Calculated properties

When LuTaO4 in P-4m2 is calculated with GW (G₀W₀@PBE) (remark: doubtful), the calculated band gap is 2.24 eV.
When orthorhombic WP (at 12 GPa) is calculated with DFT (PBE), the longest distance from W to its first shell of neighbours is 2.511 Å and the change in volume is -4.859 %.